Calculated properties

PBEsol ΔSCF on r2SCAN+rVV10 geometries run on surface-fluorinated (-111)-oriented monoclinic HfO2 (fluorine areal density 18.3 nm⁻²), surface Hf atom (bonded to 3 O and 4 F, and to N of the adsorbate; 2.1 Å below the adsorbate-free surface's top heavy atom) beside intact adsorbed pyridine, adsorption density 0.76 nm⁻² (remark: its lab check passed, but had no case like this; the surface is metastable, as it has a lower form; a bond of the surface opens; less sure for a transition metal in a compound) finished: core-level Hf 4f7/2 binding-energy shift (relative to the substrate's own line) = 0.84 eV